HSE06 gives the Ta_Hf–S_O center in monoclinic HfO₂ (No. 14) (charge-state-specific ground-state geometry) (remark: the supercell may bias an open shell's anisotropy; not checked against measurements) a strain derivative of the defect formation energy, dE_f/dε, for biaxial tension in the (001) plane, q = -1, E_F at the VBM of -294 meV/% and a dE_f/dε (uniaxial stress ∥ [100], tensile ε > 0, q = -1, E_F = E_VBM) of -69 meV/%. HSE06 on r²SCAN geometries gives a Ga atom (neighbours O at 1.81, 1.82 and 1.82 Å; H at 1.74 Å; nearest metal Ga at 3.03 Å; 1.74 Å from the defect) at an O vacancy holding one H (charge +1; as H on metal; the missing O was bonded to 2 Ga and 1 Zn; nearest metals Ga at 1.9 Å, Ga at 2.0 Å, Zn at 2.6 Å, Zn at 3.0 Å and Zn at 3.4 Å) in amorphous Ga-Zn oxide (Ga:Zn = 1:5) (remark: such values missed their lab check; a learned potential made the glass) a quadrupole interaction constant C_Q of the ⁷¹Ga nucleus of 30.6 MHz and an asymmetry parameter of the nuclear quadrupole interaction of 0.51. r²SCAN with semicore states predicts that an O atom (bonded to 3 In at 2.08 to 2.22 Å) in non-crystalline In–Ga–Zn oxide with [In]:[Ga]:[Zn] = 10:1:1 (defect-free, melt-quenched sample 6) (remark: such values missed their lab check; a learned potential made the glass) has a ¹⁷O quadrupolar coupling constant C_Q of 4.20 MHz. ωB97X-D3(BJ) predicts that the gas-phase oxidative addition Rh(C2H4)2(acac) + GeH4 → RhH(C2H4)2(GeH3)(acac) (acac: acetylacetonate) (remark: a species has a lower, rearranged form) has a Hirshfeld charge on Rh in the product of 0.34 e. r²SCAN+rVV10 predicts that Zn/Ge co-doped zinc-blende AlN (12.5% Zn and 12.5% Ge, as fractions of cation sites) (cell and ions relaxed to zero stress, single Al₃₆Zn₆Ge₆N₄₈ SQS cell) (remark: not checked against measurements) has a relative energy with respect to the wurtzite phase of -7.6 meV per formula unit. HSE06 ΔSCF on r²SCAN geometries gives an O atom (of a hydroxyl; neighbours In at 2.22 Å (which has 5 O), Ga at 2.22 Å (6 O), In at 2.43 Å (6 O); H at 0.971 Å; 0.97 Å from the defect) at interstitial H (charge +1; as a hydroxyl; nearest metals In at 2.6 Å, Ga at 2.6 Å, In at 2.7 Å, In at 2.8 Å and In at 3.5 Å) in amorphous In-Ga oxide (In:Ga = 2:1) (remark: a learned potential made the glass; without the cell's charged background, about 0.2 eV higher per unit of positive charge) an O 1s XPS binding energy shift vs. the mean over O atoms in the defect-free film of 1.63 eV. r²SCAN predicts that an O atom (neighbours Ga at 1.90 Å (which has 5 O), Ga at 1.98 Å (4 O), In at 2.11 Å (5 O), Zn at 2.20 Å (5 O); 2.47 Å from the defect) at an O vacancy (charge 0; the missing O was bonded to 2 In and 2 Ga; nearest metals Ga at 1.6 Å, In at 1.8 Å, In at 2.5 Å, Ga at 2.8 Å and Zn at 2.9 Å) in non-crystalline In–Ga–Zn oxide with [In]:[Ga]:[Zn] = 2:3:1 (remark: not checked against measurements; a learned potential made the glass; with the core hole its sign may differ) has an initial-state O 1s binding energy relative to the average for oxygen in the defect-free film of 0.60 eV and an initial-state ΔBE(O 1s) vs. the same atom without the defect of 0.64 eV. harmonic transition-state theory on optB88-vdW//rev-vdW-DF2 gives the elementary step RhCl(PF₃)₂* → RhCl(PF₃)* + PF₃* over Rh(211) in the presence of 7.9 preadsorbed NH species per nm² (simulation cell of 1.78 nm² in the surface plane) (remark: the same calculation in rev-vdW-DF2 missed its lab check on clean surfaces' barriers; the saddle has no imaginary mode on a rigid slab; may be too fast, as any rise to the separated fragments isn't counted) a log10 of the reactive sticking coefficient at 300 °C, neglecting site blocking by the layer of 0.0. HSE06 ΔSCF on r²SCAN geometries predicts that the Liᵢ–Al_Ge center in diamond-cubic Ge (No. 227) (at the measured lattice, charge 0, atom: Al with 4 Ge at 2.41 to 2.49 Å and 1 Li at 2.55 Å, part of the defect) (remark: such values missed their lab check, which had only other elements; one k-point can split like atoms by about 0.3 eV) has an Al 2p core-level binding energy shift relative to substitutional Al on the Ge site in charge state -1 of 0.40 eV. PBEsol + Kubo-Greenwood predicts that Ar randomly substituted for Ru in Ru (No. 194) (6.2 defects per 100 lattice sites, static lattice, directionally averaged) has a residual (zero-temperature) resistivity of 55.4 μΩ cm and a residual electrical resistivity normalized by defect concentration of 8.9 μΩ cm per % of sites. r²SCAN-D4/SMD//B3LYP-D4 with no outer waters predicts that the aqueous conversion of [WO(C7H4O3)(OH)2(H2O)] (distorted octahedral, singlet, ligand bound by 1 carboxyl O and 1 phenolic O) to [WO2(C7H5O3)(OH)(H2O)] (octahedral, singlet, ligand bound by 1 carboxyl O and 1 phenolic O, protonated at carboxyl O) (balanced by liquid water; ligand, in any protonation state: salicylate) (remark: not checked against measurements) has a standard Gibbs free energy change at 25 °C of -4.9 kJ mol⁻¹. HSE06 gives a Cr_Y center in Y₃Al₅O₁₂ garnet (remark: less sure for a partly filled d or f shell; the host's gap may be too narrow; this method missed its lab check) a trap level E_t − E_v (0/+) of 1.20 eV, a donor ionization energy (0/+) of 5.08 eV, an acceptor ionization energy (-/0) of 3.84 eV and a trap depth E_c − E_t (-/0) of 2.44 eV.